DFT results

- bismuthinite (Bi2S3) (space group Pnma): LDA total (electronic + ionic) dielectric constant 69.0 [experiment: static permittivity = 100 (single crystal)]